According to r2SCAN+rVV10 on rescaled rev-vdW-DF2 geometries, the outward N diffusion step at the CoSi(100) surface terminated by Co and Si (least strongly bound atom of the N adlayer (5.1 nm⁻², 4 per cell), from its lowest-energy site within 2.15 Å below the surface to its lowest-energy adsorption site, other adatoms remaining on the surface) (remark: not checked against measurements; the slab may have a lower magnetic state; magnetic, but relaxed without spin; the saddle leads to a state with a displaced host atom) has a ZPE-uncorrected overall barrier of 0.36 eV.

According to B2GP-PLYP-D3(BJ)//ωB97X-D3(BJ), the gas-phase ion-pair formation e⁻ + Co(CO)2(NO)(NMe3) → Co(CO)(NO)(NMe3)⁻ + CO⁺ + e⁻ (remark: not checked against measurements) has a thermodynamic energy threshold E_thr at 0 K of 15.05 eV.